## ordered Hg0.5Cd0.5S (Cm, #8)
HSE06 results
average bond length from Cd to its 4 closest atoms: 2.552 Å